Crystal, Symmetry, System, Theory, Remark, E_form (EF at midgap) [eV]
CuAu-I ordered InGaAs2, P-4m2, "Si on Ga's site, in the growth that favours it most", r2SCAN+rVV10 with HSE06 band edges, -, 0.16
Ba3Ti2O7, Fmm2, "Ta on Ti's site, in the growth that favours it most", r2SCAN with HSE06 band edges, further charges may be stable, -1.43
MgGaF₅, #20, "Sn-on-Ga substitution (Sn_{Ga}), under the most favorable growth conditions for the defect", r2SCAN with HSE06 band edges, -, -0.22
YSbSe₃, #11, "Sn-on-Sb substitution (Sn_{Sb}), under the most favorable growth conditions for the defect", r2SCAN+rVV10 with HSE06 band edges, -, 0.09
MgAl2O4 spinel, Fd-3m, "Be on Al's site, in the growth that favours it most", r2SCAN with HSE06 band edges, -, 1.37
ZnRh₂Se₄, #227, "Zn-site vacancy (V_{Zn}), under the most favorable growth conditions for the defect", r2SCAN with HSE06 band edges, further charges may be stable, 0.78
CsLiSO₄, #62, "F-on-O substitution (F_{O}), 4c site at fractional coordinates (0.04, 0.25, 0.58), growth optimized for forming this defect", r2SCAN with HSE06 band edges, "The perfect crystal gains by a distortion that a defect or a carrier set off in another calculation, so it is probably unstable at 0 K, and these numbers are for the undistorted form", 1.49
WN₂, #227, "H interstitial (Hᵢ), under the most favorable growth conditions for the defect", r2SCAN with HSE06 band edges, -, -0.20
In₂Se₃, #44, "In on the Se site (In_{Se}), under growth conditions most conducive to the defect, on the 2a site at (0, 0, 0.28)", r2SCAN+rVV10 with HSE06 band edges, further charges may be stable, 1.17
BaGeOF4, Pbcm, "Ba vacancy, in the growth that favours it most", r2SCAN with HSE06 band edges, -, 1.50
Ca₂Ta₂O₇, #12, "interstitial O (Oᵢ), under the most favorable growth conditions for the defect", r2SCAN with HSE06 band edges, -, 1.60
CdZnGe2P4, I-4, "In on Cd's site, in the growth that favours it most", r2SCAN with HSE06 band edges, -, 0.14
SrLaGa₃O₇, #35, "Ga-site vacancy (V_{Ga}), 4e site, x = 0, y = 0.36, z = 0.54, in the growth limit that most favours the defect", r2SCAN with HSE06 band edges, -, 3.78
Na3As, P63/mmc, "Ca on Na's site, site 4f at 1/3 2/3 0.58, in the growth that favours it most", r2SCAN with HSE06 band edges, further charges may be stable, -0.37
AgBi₂Se₃Cl, #11, "N-on-Se substitution (N_{Se}), 2e site, x = 0.05, y = 0.25, z = 0.15, in the growth limit that most favours the defect", r2SCAN+rVV10 with HSE06 band edges, -, 3.03
CaInF₅, #15, "Sn-on-In substitution (Sn_{In}), under the most favorable growth conditions for the defect", r2SCAN with HSE06 band edges, -, -0.90